Simulation summary

cadmium zinc telluride (Cd4ZnTe5) in Imm2, (001)-plane biaxial strain: -1.5% | Stillinger-Weber (force field) | energy relative to the unstrained cell 3.074 meV/atom | mean in-plane stress, positive in tension -1.012 GPa
lutetium bismuth aluminum oxide (LuBiAl2O6) in P4/mmm | HSE06@PBE | computed smallest direct gap 4.686 eV
Ge3Si3N8 in Pm, -1% axial strain in the [001] direction | DFT-PBEsol | volume 11.3 Å³ per atom
Rb2PtH6 in Fm-3m | MACE-MPA-0 (machine-learned potential) | shear modulus (Hill average) 7.27 GPa | Young's modulus (Hill average) 19.84 GPa | elastic constant C11 32.41 GPa | elastic constant C12 20.12 GPa | elastic constant C44 8.14 GPa | Poisson's ratio (Hill average) 0.363